Computed values

Formula	Case	Method	Remark	Result
GeSe2 in the amorphous state	reaction Ge-Se + HF → Ge-F + H-Se of one molecule with one Ge-Se bond, at one 2.38 Å bond picked as typical, with the attacked Ge bonded to 4 Se, and the leaving Se to 2 Ge at an angle of 80° to the bond, at the transition state	r2SCAN+rVV10	a learned potential made the glass	Bader charge on Ge at the site of attack 1.21 e; partial charge (Bader) on the leaving Se -0.54 e; QTAIM charge of the molecule's F atom -0.72 e; QTAIM charge of the transferred H atom 0.47 e
amorphous GeSe	reaction Ge-Ge + H2S → Ge-SH + H-Ge of one molecule with one Ge-Ge bond, at one 2.59 Å bond picked for a low transition state, with the attacked Ge bonded to 3 Se and 1 Ge, and the leaving Ge to 2 Se and 2 Ge at angles of 95°, 100° and 168° to the bond, at the transition state	r2SCAN+rVV10	a learned potential made the glass; other bonds change too; a higher saddle may lie on the way	Bader charge on Ge at the site of attack 0.70 e; partial charge (Bader) on the leaving Ge 0.66 e; QTAIM charge of the molecule's S atom -0.39 e; QTAIM charge of the transferred H atom -0.03 e
GeS2 in the amorphous state	reaction Ge-S + NH3 → Ge-NH2 + H-S of one molecule with one Ge-S bond, at one 2.22 Å bond picked as typical, with the attacked Ge bonded to 4 S, and the leaving S to 2 Ge at an angle of 100° to the bond, in the product	r2SCAN+rVV10	a learned potential made the glass; other bonds change too	Bader charge on Ge at the site of attack 1.60 e; partial charge (Bader) on the leaving S -0.30 e; QTAIM charge of the molecule's N atom -1.35 e; QTAIM charge of the transferred H atom 0.00 e
GeO2 in the amorphous state	reaction Ge-O + NH3 → Ge-NH2 + H-O of one molecule with one Ge-O bond, at one 1.76 Å bond picked as typical, with the attacked Ge bonded to O at 1.76, O at 1.76, O at 1.76 and O at 1.77 Å, and the leaving O to 2 Ge at an angle of 126° to the bond, in the product	r2SCAN+rVV10	a learned potential made the glass; other bonds change too	Bader charge on Ge at the site of attack 2.40 e; partial charge (Bader) on the leaving O -1.27 e; QTAIM charge of the molecule's N atom -1.38 e; QTAIM charge of the transferred H atom 0.64 e